First-principles data

In6 S2 Se3 (space group R-3m)
functional: r²SCAN+rVV10
shear modulus G: 18.4 GPa
elastic modulus (E): 48.3 GPa
ν: 0.31
density ρ: 5.94 g/cm3
B: 41.9 GPa
universal anisotropy: 0.87

orthorhombic Zr3N4
functional: r2SCAN meta-GGA
a-axis hole effective mass: 0.60 m₀
mh* along b: 0.75 m₀
hole effective mass along the c axis: 2.0 m₀

Nb1 Sb4 Ta1 (space group Cm)
functional: r2SCAN meta-GGA
remark: metallic, and in good metals electrons carry most of the heat
bulk-to-shear modulus ratio: 1.39
speed of longitudinal sound waves: 4.74 km s⁻¹
transverse elastic wave velocity vt: 2.88 km s⁻¹
average acoustic velocity: 3.18 km s⁻¹
TD: 334 K
theoretical minimum κL: 0.73 W/(m K)

Ce1 Cl1 O1 (space group P4/nmm)
functional: r²SCAN+U
mh (∥ ab): 8.3 m₀

As2 O6 Sr1 (space group C2/c)
functional: r²SCAN shifted to the HSE06 gap
RI (long-wavelength limit): 1.78
electronic part of the relative permittivity (εel): 3.17
n at 589 nm: 1.80
Δn(λ → ∞): 0.062
birefringence at 589 nm: 0.064
V-number: 52

As4 Ge1 Sr4 (space group P-43n)
functional: r²SCAN+rVV10
C11: 95.3 GPa
C12: 23.8 GPa
C44: 26.1 GPa

Dy1 Ge1 Pt1 (space group Pnma)
functional: r2SCAN meta-GGA
principal component of the electric field gradient at the germanium site: 6.89 ×10²¹ V/m²
(Vxx − Vyy)/Vzz at the Ge site: 0.12
abs(CQ) for Ge: 32.6 MHz
highest ν_NQR(Ge): 5.43 MHz

Ga1 Sc2 Sn1 (space group P21/m)
functional: r2SCAN meta-GGA
mean net atomic charge of Sc from Bader analysis: 1.47 e
mean net atomic charge of Ga from Bader analysis: -1.42 e
mean net atomic charge of Sn from Bader analysis: -1.52 e

Be1 Sb2 (space group C2/c)
functional: r²SCAN+rVV10
mean net atomic charge of Be from Bader analysis: 1.46 e
mean net atomic charge of Sb from Bader analysis: -0.73 e

Bi1 Dy1 K2 Se4 (space group P2/m)
functional: r²SCAN+rVV10 shifted to the HSE06 gap
remark: 4f levels left out
computed blueshift of the absorption onset from the bandgap: 0.25 eV
photon energy at which the direct absorption coefficient reaches 10 μm⁻¹: 3.23 eV
α_dir(589 nm): 0.00 per μm
ideal PCE at 0.5 μm absorber thickness (direct transitions only): 8.0 %

B4 Cu1 Li6 O10 (space group P-1)
functional: r2SCAN meta-GGA
hydrostatic pressure coefficient of the energy gap: 6.5 meV/GPa
computed band gap volume deformation potential: -0.35 eV
computed change in the smallest direct energy gap per unit volumetric strain: 1.16 eV
log-log slope of magnetic moment versus volume: 0.06
B: 53.6 GPa

Ba3 Ca1 N6 P2 (space group P-3m1)
functional: r2SCAN meta-GGA
hydrostatic pressure coefficient of the energy gap: 35.6 meV/GPa
computed band gap volume deformation potential: -2.41 eV
computed change in the smallest direct energy gap per unit volumetric strain: -2.41 eV
B: 67.8 GPa